Simulation summary

Crystal & Case & Theory & Remark & Result \\
\hline
bare Mo(110) & C atom (in C5H5Co; bonded to H, 2 C and Co; one of 5 alike) of the adsorbed product of the step Co(C5H5)(CO)* → Co(C5H5)* + CO* (earlier: CoCp(CO)2 dissociates at its bond to CO), coverage 0.89 per nm² & r²SCAN on r²SCAN+rVV10 geometries & the product may have lower forms & net Bader charge of the carbon atom in the ground state -0.13 e; atoms-in-molecules (AIM) charge on C with the core vacancy present and its charge counted -1.25 e; number of electrons gained by the adsorbate on core-hole formation from Bader analysis, which overestimates the charge transfer 0.77; initial-state C 1s CLS range over like atoms (max − min) 0.13 eV \\
low-density amorphous InGaZnO4 (5.53 g/cm³) & O atom (bonded to 2 In and 1 Ga; 2.95 Å from the defect) at an O vacancy (charge +2; the missing O was bonded to 1 In, 1 Ga and 2 Zn; nearest metals Ga at 2.4 Å, In at 2.5 Å, Zn at 2.5 Å, Zn at 2.8 Å and Ga at 3.2 Å) & DFT-r2SCAN & not checked against measurements; a learned potential made the glass; without the cell's charged background, about 0.2 eV higher per unit of positive charge; with the core hole its sign may differ & O 1s BE shift (initial state only) vs. mean O BE of the defect-free film -0.24 eV; change in the atom's initial-state O 1s binding energy on introducing the defect 0.19 eV \\
2,4-dimethyl-1,3-pentadiene adsorbed on α-cristobalite SiO2(101) with 4.9 single silanols per nm² & non-dissociative adsorption, θ = 0.61 nm⁻² & rev-vdW-DF2//r²SCAN+rVV10 & the same calculation in r2SCAN+rVV10 missed its lab check & ΔE_ads (negative means binding) -0.66 eV \\
amorphous HfO2 with 6.7 OH per nm² & reaction O-H* + HfCp2Me2 → O-Hf(C5H5)2Me* + CH4 (HfCp2Me2 = bis(cyclopentadienyl)dimethylhafnium) at a full inhibitor layer of acetic acid (bound by AcOH + OH* → C2H3O2* + H2O; 6.7 per nm²), less one molecule per cell,, 1.19 nm² cell & ωB97M-V//r²SCAN+rVV10 & not checked against measurements; a surface atom is drawn up, over an unknown barrier; an unconfirmed saddle; one patch of a glass that a learned potential made & saddle-point energy relative to the isolated reactants 0.58 eV; activation energy from the adsorbed state 1.44 eV; shift of the transition-state energy by the inhibitor, inhibited less uninhibited surface, each at its best site 0.91 eV \\
Ru(CH3C(CH2)CHC(CH2)CH2)(EtCp) adsorbed on Ru(10-15) & - & rev-vdW-DF2 & - & adsorbate net charge from Bader charge analysis -0.71 e; ΔWF on adsorption, 1.69 nm² per adsorbate -0.77 eV; highest harmonic wavenumber of the adsorbate 3136 cm⁻¹ \\
(100) face of silicon, 2×1 reconstructed and covered with one hydrogen per dimer atom, after 5.1 hydrogen atoms per square nanometer are swapped for fluorine & recoil ejection of SiF from the surface, center-of-mass impulse on SiF along the outward normal, with its Si atom 1.52 Å below the highest atom and 3 Si-Si bonds to the substrate, cell area 1.18 nm², T = 0 K & r²SCAN molecular dynamics & not checked against measurements & outward E_kin of SiF after escape (estimate for 8.61 eV recoil) 0.41 eV; outward E_kin of SiF after escape (estimate for 9.166 eV recoil) 1.09 eV \\